m-hafnium(IV) oxide, Sc_Hf–V_O, charge +2, spin 1/2, on the O site with 3 Hf at a mean 2.08 Å, about C1 symmetry, nucleus: O with 3 Hf at 2.04 to 2.19 Å, 2.56 Å from the atom with the most spin by r2SCAN on HSE06 geometries => quadrupole coupling eQVzz/h of ¹⁷O -2.15 MHz, net spin on the atom (in its Voronoi cell) 0.118 electrons